DFT results

At the DFT-PBE level, O$_{4}$TaV (space group Cmmm) (remark: doubtful) shows a largest single-site spin moment (m$_{max}$) of 1.446 μ_B.